Simulation summary

1. amorphous InGaZnO_x (In/Ga/Zn molar ratio 1/3/6), hydroxyl's O at interstitial H (charge -1; with two electrons trapped on metals): HSE06 on r2SCAN geometries (remark: such values missed their lab check; a learned potential made the glass; some sites may ionize in a larger cell; some sites include a lasting rearrangement of the glass; most sites are probably less stable than at charge +1) ¹⁷O NMR quadrupolar coupling magnitude abs(C_Q), averaged over the 3 sites with 1 O–In and 2 O–Zn bonds each 5.41 MHz, ¹⁷O NQCC magnitude abs(C_Q), averaged over the 4 sites where it is bonded to 2 Zn 5.83 MHz, ¹⁷O NQCC magnitude abs(C_Q), averaged over the 4 sites where it is bonded to 3 Zn 5.85 MHz
2. polar o-Hf$_{0.5}$Zr$_{0.5}$O$_{2}$ with 6.25% of the cations replaced by Ho and 1.56% of the O sites left vacant as compensation, stress-free, one SQS (Hf$_{15}$Zr$_{15}$Ho$_{2}$O$_{63}$), homogeneous switching, polar layers become spacers and spacers become polar: PBEsol (remark: the same calculation in r2SCAN+rVV10 missed its lab check; real films switch at far lower fields) homogeneous-switching coercive field from the path's steepest slope, forward 10.1 MV/cm, intrinsic switching field from the maximum slope of the energy path, backward 8.5 MV/cm
3. the aqueous cleavage of the Si-O bond of SiF3-OSi(OH)3 (a cluster model of SiO2) by H3PO4, 2 further explicit waters, etchant at 1 mol/L, an alternative to the lowest path found, associative path: r2SCAN-D4/SMD//B3LYP-D4 (remark: this method missed its lab check) maximum Gibbs energy rise from the reactants or any minimum to a later transition state at 25 °C 54.5 kJ mol⁻¹
4. ordered Hf$_{0.5}$Zr$_{0.5}$O$_{2}$ in Pc, #7, Ta-for-Hf substitution neighboring a Ga-for-Hf substitution, polar orthorhombic phase, Hf and Zr in alternate (001) planes, charge -1, spin 1/2, about C1 symmetry, nucleus: Ta with 7 O at 1.98 to 2.33 Å, part of the defect and with the most spin: HSE06 (remark: transition-metal guests' couplings missed their lab check; the orbital term is left out, and may be large; the isotropic part lacks core polarization; in a test radical the isotropic part was over 25% off the all-electron value) A$_{dip}$(¹⁸¹Ta) (A∥ = A$_{iso}$ + 2A_dip) -76.1 MHz